Calculated properties

Rh12NbHf3 (Im-3m, No. 229) by DFT (PBEsol) => volume 14.6 Å³ per atom
CuTi4Si4 (C2/m, No. 12) by DFT (PBEsol) => volume 14.3 Å³ per atom